Calculations on a (10-10)-oriented slab of AlSiO3 (≈8-Å-thick layer with the outermost O substituted by Se, indices in the ordered crystal's lattice basis) with N12-SX yield an ionization energy of 5.41 eV.

Calculations on the (100) facet of YNi2B2C (yttrium nickel borocarbide) (#139) (5.3 Å thick) with r²SCAN yield a mean distance to the nearest neighbour of 1.824 Å, a distance between the film's outermost nuclei of 3.733 Å and a shortest distance between two atoms of 1.447 Å.

With HSE06, we obtain for a neutral vacant Sn site (Va(Sn)) (next to 2 Ge and 2 Si) in Si5Ge3Sn2 (#44) (30-site supercell, all Δμ = 0 relative to the elemental phases) (remark: doubtful: it includes the strain energy of another functional's geometry) a defect formation energy of 2.91 eV.

Calculations on Ga3AlPSb3 (#38) with rVV10 yield a calculated gap between filled and empty levels of 0.000 eV.

With PBEsol+DMFT, we obtain for V2Mn4GeSi (#123) a largest lasting moment of a d shell in the paramagnet of 0.386 μB and a largest instantaneous moment of a d shell of 1.905 μB.

With LDA, we obtain for ZrSnPt2S8 (zirconium tin platinum sulfide) (#156) a calculated gap between filled and empty levels of 0.106 eV.

With PBEsol, we obtain for Mg2STe (#156) a volume of 27.5 Å³/atom.

With PBEsol, we obtain for the (10-10) facet of Cu2Si (copper silicide) (#189) (9.9 Å thick) a surface energy of 1.29 J/m2.